Calculated properties

Formula	Case	Functional	Remark	Net spin moment (charge state +2) [μB]	Shortest distance across the vacancy, Si-Si (charge state +2) [Å]
V_Si near the Al$_2$O$_3$/Si(001) interface	8.6 Å into the Si from interface 2, the lower (001) face of Si against Al2O3, at a site bonded to 4 Si	HSE06	one site in one model	0.00	3.74